At the PBEsol, with HSE06's band energies level, zinc blende SnSi (carriers: electrons) shows an electron mobility along the highest-mobility axis (full matrix elements) of 820 cm2/V·s, an n-type weighted mobility μ_n(m_d*/m_0)^(3/2) of 950 cm2/V·s, an electron transport relaxation time τ_e of 97 fs, a magnitude of the thermoelectric power α for electron doping of 10¹⁸ cm⁻³ within that model of 440 μV K⁻¹, an acoustic phonon contribution to electron resistivity (to the nearest 5%) of 75 % and an electron density-of-states effective mass (HSE06) of 1.10 m₀.
At the PBEsol, with HSE06's band energies level, alpha-CuGaO2 (carriers: electrons) shows an electron mobility along the highest-mobility axis (full matrix elements) of 300 cm2/V·s, a basal-plane electron mobility (tetragonal, trigonal or hexagonal crystal) of 230 cm2/V·s, a mobility of electrons parallel to the crystallographic c axis of 300 cm2/V·s, an n-type weighted mobility μ_n(m_d*/m_0)^(3/2) of 82 cm2/V·s, an electron transport relaxation time τ_e of 68 fs and a magnitude of the thermoelectric power α for electron doping of 10¹⁸ cm⁻³ within that model of 340 μV K⁻¹.
According to PBEsol, with HSE06's band energies, TlAgI2 (I4/mcm) (carriers: electrons) has an electron mobility along the highest-mobility axis (full matrix elements) of 35 cm2/V·s, a basal-plane electron mobility (tetragonal, trigonal or hexagonal crystal) of 30 cm2/V·s, an electron mobility along the c axis of a tetragonal, trigonal or hexagonal crystal of 35 cm2/V·s, an n-type weighted mobility μ_n(m_d*/m_0)^(3/2) of 11 cm2/V·s, an electron transport relaxation time τ_e of 9 fs and a magnitude of the thermoelectric power α for electron doping of 10¹⁸ cm⁻³ within that model of 420 μV K⁻¹.
At the PBEsol, with HSE06's band energies level, GaAlSb2 (P-4m2) (carriers: electrons) shows an electron mobility along the highest-mobility axis (full matrix elements) of 1500 cm2/V·s, a basal-plane electron mobility (tetragonal, trigonal or hexagonal crystal) of 1500 cm2/V·s, an electron mobility along the c axis of a tetragonal, trigonal or hexagonal crystal of 920 cm2/V·s, an n-type weighted mobility μ_n(m_d*/m_0)^(3/2) of 310 cm2/V·s, an electron transport relaxation time τ_e of 140 fs and a magnitude of the thermoelectric power α for electron doping of 10¹⁸ cm⁻³ within that model of 380 μV K⁻¹.
According to PBEsol, with HSE06's band energies, GaAlP2 (P-4m2) (carriers: electrons) has an electron mobility along the highest-mobility axis (full matrix elements) of 370 cm2/V·s, a basal-plane electron mobility (tetragonal, trigonal or hexagonal crystal) of 210 cm2/V·s, an electron mobility along the c axis of a tetragonal, trigonal or hexagonal crystal of 370 cm2/V·s, an n-type weighted mobility μ_n(m_d*/m_0)^(3/2) of 280 cm2/V·s, an electron transport relaxation time τ_e of 72 fs and a magnitude of the thermoelectric power α for electron doping of 10¹⁸ cm⁻³ within that model of 450 μV K⁻¹.
At the PBEsol, with HSE06's band energies level, Th3P4-type Ti3N4 (I-43d) (carriers: electrons) shows an electron mobility along the highest-mobility axis (full matrix elements) of 420 cm2/V·s, an n-type weighted mobility μ_n(m_d*/m_0)^(3/2) of 250 cm2/V·s, an electron transport relaxation time τ_e of 110 fs, a magnitude of the thermoelectric power α for electron doping of 10¹⁸ cm⁻³ within that model of 390 μV K⁻¹, an acoustic phonon contribution to electron resistivity (to the nearest 5%) of 10 % and an electron density-of-states effective mass (HSE06) of 0.70 m₀.
According to PBEsol, with HSE06's band energies, BeGeN2 (P-4m2) (carriers: electrons) has an electron mobility along the highest-mobility axis (full matrix elements) of 810 cm2/V·s, a basal-plane electron mobility (tetragonal, trigonal or hexagonal crystal) of 810 cm2/V·s, an electron mobility along the c axis of a tetragonal, trigonal or hexagonal crystal of 450 cm2/V·s, an n-type weighted mobility μ_n(m_d*/m_0)^(3/2) of 190 cm2/V·s, an electron transport relaxation time τ_e of 150 fs and a magnitude of the thermoelectric power α for electron doping of 10¹⁸ cm⁻³ within that model of 330 μV K⁻¹.
At the PBEsol, with HSE06's band energies level, YInN2 (R-3m) (carriers: electrons) shows an electron mobility along the highest-mobility axis (full matrix elements) of 960 cm2/V·s, a basal-plane electron mobility (tetragonal, trigonal or hexagonal crystal) of 960 cm2/V·s, a mobility of electrons parallel to the crystallographic c axis of 960 cm2/V·s, an n-type weighted mobility μ_n(m_d*/m_0)^(3/2) of 89 cm2/V·s, an electron transport relaxation time τ_e of 120 fs and a magnitude of the thermoelectric power α for electron doping of 10¹⁸ cm⁻³ within that model of 240 μV K⁻¹.